{"formula": "LaScCu4", "sg": "Cmmm", "case": "Fe substituting for Cu, 1 in 16", "xc": "N12", "density of states N(E) averaged over approximately EF ± 0.4 eV [states/eV per atom]": 0.849, "electron spin polarization in an energy window around EF [%]": -11.80, "net spin magnetisation per cell [Bohr magnetons]": 1.367, "highest spin moment of any atom [Bohr magnetons]": 1.820}
{"formula": "La3Ni2IrZn3", "sg": "P-6", "xc": "PET-OMat-S (machine-learned potential)", "S-wave velocity of the polycrystalline material [km s⁻¹]": 1.811, "elastic Debye temperature θD [K]": 221.3}
{"formula": "(010)-oriented Sr2Zn3O5 surface", "sg": "#71", "case": "6.3 Å thin film", "xc": "vdW-DF3-opt1", "electron affinity (EA) [eV]": 3.47}
{"formula": "MoReS3Se", "sg": "#25", "case": "Bi substitutional on Re (next to 4 S and 2 Se), site fraction 1/4", "xc": "HSE06+D3(BJ)", "remark": "doubtful: it includes the strain energy of another functional's geometry", "energy of substitution [eV]": 3.21}
{"formula": "Ta2VW3", "sg": "#123", "xc": "optB88-vdW", "density of states N(E) averaged over approximately EF ± 0.4 eV [states/eV per atom]": 0.792}
{"formula": "MgLaSn", "sg": "#139", "case": "neutral Sn monovacancy, 30-atom supercell", "xc": "DFT (LDA)", "density of states N(E) averaged over approximately EF ± 0.4 eV [states/eV per atom]": 0.592}
{"formula": "Sc2SnN", "sg": "#194", "xc": "DFT-HSE06", "density of states N(E) averaged over approximately EF ± 0.2 eV [states/eV per atom]": 0.262}
{"formula": "(110)-oriented ScIrCoGa surface", "sg": "#216", "case": "6.4 Å thin film", "xc": "DFT-HSE06", "remark": "doubtful: the cells may be in different spin or electronic states, so their differences needn't come from the stated change", "density of states N(E) averaged over approximately EF ± 0.2 eV [states/eV per atom]": 0.440}